Simulation summary

HSE06 gives Ga vacancy near the pseudomorphic Al0.5Ga0.5N/GaN(0001) interface (4.2 Å into the GaN from interface 2, the N face, (000-1), of GaN against Al0.5Ga0.5N, at a site bonded to 4 N) (remark: one site in one model; a metastable level; the defect moves or rebonds away from this site; a broken-symmetry spin state; this method missed its lab check; includes rebonding) a vertical level above valence band of GaN (charge +2 to +1) of 1.98 eV, a relaxation energy after the vertical transition (charge +2 to +1) of 1.05 eV and a mass-weighted displacement ΔQ between the charge states (+2/+1) of 12.0 amu^½ Å.